Computed values

- thallium(I) hexafluorophosphate (TlPF6) (space group R-3m): DFT-PBEsol formation energy from the elements -2.5 eV per atom
- MoCuNi2 (space group I-4m2): DFT (LDA) (remark: doubtful: it includes the strain energy of another functional's geometry) formation energy from the elements 0.1 eV per atom
- BeOsSi (space group I4mm): DFT-PBEsol harmonic average of the effective mass of holes over crystal directions 0.310 m₀, Voigt–Reuss–Hill shear modulus 202.0 GPa, isotropic Young's modulus in the Voigt–Reuss–Hill (VRH) scheme 480.5 GPa, elastic stiffness c11 483.4 GPa, elastic stiffness c12 140.2 GPa
- BaPtWO6 (space group P312): MS1 harmonic average of the effective mass of holes over crystal directions 1.445 m₀
- Sr4Zn (space group Pm-3m), on the lattice of Sr4Ag: DFT (r2SCAN) mean nearest-neighbour (NN) spacing 3.404 Å, mean Zn-site bond distance (CN = 6) 3.144 Å
- AgCuO2 (space group Pmmm): DFT (LDA) average DOS within approximately ±0.2 eV of the Fermi level 0.496 states/eV per atom, mean magnitude of the group velocity on the Fermi surface 3.339 10⁵ m/s
- Sn3SeS5 (space group R3): PET-OMAD-S+D3(BJ) (machine-learned potential) (remark: without LO-TO splitting) highest phonon wavenumber at q = 0 (without LO–TO splitting) 326 cm^-1
- BaAl2Se2Te2 (space group Cccm), uniaxially strained by -2% along [100]: DD-r2SCANH+SOC calculated direct gap E_g,dir 3.964 eV